Computed values

1. HfPt12In3 in P4/mmm: r2SCAN meta-GGA plasma energy ħω_p 3.48 eV, rms electron group velocity at E_F 3.36 ×10⁵ m/s, λ × ρ_0 15.0 ×10⁻¹⁶ Ω m², minimum unscreened plasma frequency 3.02 eV, max. plasma freq. 3.69 eV, resistivity–mean free path product along the best axis 13.2 ×10⁻¹⁶ Ω m²
2. ZrRh₂Sb in P6₃/mmc: r2SCAN meta-GGA ε_1 at 633 nm 5.4, imaginary part of the dielectric constant at a wavelength of 633 nm 13